Computed values

formula, case, theory, remark, result
pair of neutral Ti and Tl atoms in vacuum, "lowest-lying state found, measured from the free-atom dissociation limit", scalar-relativistic MP2, "not checked against measurements; lacks spin-orbit coupling, which matters here", interaction potential at an internuclear distance of 1.8 Å 8.088 eV; interaction potential at an internuclear distance of 2 Å 3.301 eV; interaction potential at an internuclear distance of 2.2 Å 0.447 eV; interaction potential at an internuclear distance of 2.4 Å -0.144 eV
pair of neutral Ar and Pt atoms in vacuum, "lowest-lying state found, measured from the free-atom dissociation limit", scalar-relativistic r2SCAN, not checked against measurements, interaction potential at an internuclear distance of 0.7 Å 635.6 eV; interaction potential at an internuclear distance of 0.8 Å 378.8 eV; interaction potential at an internuclear distance of 0.9 Å 228.9 eV
pair of neutral Br and Ir atoms in vacuum, "lowest-lying state found, measured from the free-atom dissociation limit", scalar-relativistic MP2, not checked against measurements, interaction potential at an internuclear distance of 0.5 Å 3176.5 eV; interaction potential at an internuclear distance of 0.6 Å 1662.3 eV; interaction potential at an internuclear distance of 0.7 Å 939.1 eV; interaction potential at an internuclear distance of 0.8 Å 562.7 eV; interaction potential at an internuclear distance of 0.9 Å 347.3 eV; interaction potential at an internuclear distance of 1 Å 216.1 eV
an isolated pair of neutral B and I atoms, "lowest electronic state found, relative to the separate atoms", scalar-relativistic CCSD(T), not checked against measurements, interaction potential at an internuclear distance of 0.5 Å 601.4 eV; interaction potential at an internuclear distance of 0.6 Å 351.6 eV; interaction potential at an internuclear distance of 0.7 Å 213.6 eV; interaction potential at an internuclear distance of 0.8 Å 136.1 eV; interaction potential at an internuclear distance of 0.9 Å 89.85 eV; interaction potential at an internuclear distance of 1 Å 59.82 eV
pair of neutral Mo and Te atoms in vacuum, "lowest-lying state found, measured from the free-atom dissociation limit", scalar-relativistic PBE0, not checked against measurements, interaction potential at an internuclear distance of 0.8 Å 619.5 eV; interaction potential at an internuclear distance of 0.9 Å 391.3 eV; interaction potential at an internuclear distance of 1 Å 256.8 eV; interaction potential at an internuclear distance of 1.1 Å 171.3 eV; interaction potential at an internuclear distance of 1.2 Å 114.8 eV; interaction potential at an internuclear distance of 1.3 Å 77.16 eV
pair of neutral Ar and La atoms in vacuum, "lowest-lying state found, measured from the free-atom dissociation limit", scalar-relativistic CCSD(T), not checked against measurements, interaction potential at an internuclear distance of 2.8 Å 0.377 eV; interaction potential at an internuclear distance of 3 Å 0.223 eV; interaction potential at an internuclear distance of 3.25 Å 0.138 eV; interaction potential at an internuclear distance of 3.5 Å 0.094 eV
pair of neutral Ta and Bi atoms in vacuum, "lowest-lying state found, measured from the free-atom dissociation limit", scalar-relativistic LDA, not checked against measurements, interaction potential at an internuclear distance of 0.45 Å 7950.1 eV; interaction potential at an internuclear distance of 0.5 Å 5524.2 eV; interaction potential at an internuclear distance of 0.6 Å 2847.7 eV; interaction potential at an internuclear distance of 0.7 Å 1583.9 eV; interaction potential at an internuclear distance of 0.8 Å 921.3 eV; interaction potential at an internuclear distance of 0.9 Å 556.4 eV
pair of neutral Na and Mg atoms in vacuum, "lowest-lying state found, measured from the free-atom dissociation limit", scalar-relativistic PBE0, not checked against measurements, interaction potential at an internuclear distance of 0.1 Å 9930.8 eV; interaction potential at an internuclear distance of 0.125 Å 6977.0 eV; interaction potential at an internuclear distance of 0.15 Å 5162.8 eV; interaction potential at an internuclear distance of 0.2 Å 3106.3 eV; interaction potential at an internuclear distance of 0.25 Å 1986.7 eV; interaction potential at an internuclear distance of 0.3 Å 1318.1 eV
pair of neutral Zr and Cs atoms in vacuum, "lowest-lying state found, measured from the free-atom dissociation limit", scalar-relativistic MP2, not checked against measurements, interaction potential at an internuclear distance of 0.35 Å 8460.2 eV; interaction potential at an internuclear distance of 0.4 Å 5811.4 eV; interaction potential at an internuclear distance of 0.45 Å 4179.2 eV; interaction potential at an internuclear distance of 0.5 Å 3111.8 eV; interaction potential at an internuclear distance of 0.6 Å 1798.1 eV; interaction potential at an internuclear distance of 0.7 Å 1052.5 eV
pair of neutral Tc and Os atoms in vacuum, "lowest-lying state found, measured from the free-atom dissociation limit", scalar-relativistic LDA, "not checked against measurements; lacks spin-orbit coupling, which matters here", interaction potential at an internuclear distance of 1.8 Å -5.357 eV; interaction potential at an internuclear distance of 2 Å -6.563 eV
an isolated pair of neutral N and Pd atoms, "lowest electronic state found, relative to the separate atoms", scalar-relativistic PBE0, not checked against measurements, interaction potential at an internuclear distance of 0.15 Å 10553.1 eV; interaction potential at an internuclear distance of 0.2 Å 6185.0 eV; interaction potential at an internuclear distance of 0.25 Å 3868.2 eV; interaction potential at an internuclear distance of 0.3 Å 2523.3 eV; interaction potential at an internuclear distance of 0.35 Å 1716.8 eV; interaction potential at an internuclear distance of 0.4 Å 1215.2 eV
pair of neutral Be and Na atoms in vacuum, "lowest-lying state found, measured from the free-atom dissociation limit", scalar-relativistic CCSD(T), not checked against measurements, interaction potential at an internuclear distance of 0.6 Å 92.01 eV; interaction potential at an internuclear distance of 0.7 Å 54.98 eV; interaction potential at an internuclear distance of 0.8 Å 34.35 eV; interaction potential at an internuclear distance of 0.9 Å 22.65 eV; interaction potential at an internuclear distance of 1 Å 15.80 eV; interaction potential at an internuclear distance of 1.1 Å 11.62 eV
an isolated pair of neutral Zn and As atoms, "lowest electronic state found, relative to the separate atoms", scalar-relativistic ωB97M-V, not checked against measurements, interaction potential at an internuclear distance of 2 Å 0.707 eV; interaction potential at an internuclear distance of 2.2 Å 0.129 eV; interaction potential at an internuclear distance of 2.4 Å -0.170 eV
pair of neutral Ne and Hg atoms in vacuum, "lowest-lying state found, measured from the free-atom dissociation limit", scalar-relativistic PBE0, not checked against measurements, interaction potential at an internuclear distance of 0.25 Å 7689.2 eV; interaction potential at an internuclear distance of 0.3 Å 4933.9 eV; interaction potential at an internuclear distance of 0.35 Å 3323.2 eV; interaction potential at an internuclear distance of 0.4 Å 2329.3 eV; interaction potential at an internuclear distance of 0.45 Å 1675.2 eV; interaction potential at an internuclear distance of 0.5 Å 1224.4 eV
an isolated pair of neutral F and Sr atoms, "lowest electronic state found, relative to the separate atoms", scalar-relativistic Hartree-Fock, not checked against measurements, interaction potential at an internuclear distance of 0.15 Å 11270.9 eV; interaction potential at an internuclear distance of 0.2 Å 6614.7 eV; interaction potential at an internuclear distance of 0.25 Å 4201.4 eV; interaction potential at an internuclear distance of 0.3 Å 2762.7 eV; interaction potential at an internuclear distance of 0.35 Å 1882.0 eV; interaction potential at an internuclear distance of 0.4 Å 1326.9 eV
pair of neutral C and Cr atoms in vacuum, "lowest-lying state found, measured from the free-atom dissociation limit", scalar-relativistic ωB97M-V, not checked against measurements, interaction potential at an internuclear distance of 0.8 Å 54.70 eV; interaction potential at an internuclear distance of 0.9 Å 28.93 eV; interaction potential at an internuclear distance of 1 Å 14.60 eV; interaction potential at an internuclear distance of 1.1 Å 6.496 eV; interaction potential at an internuclear distance of 1.2 Å 1.849 eV; interaction potential at an internuclear distance of 1.3 Å -0.734 eV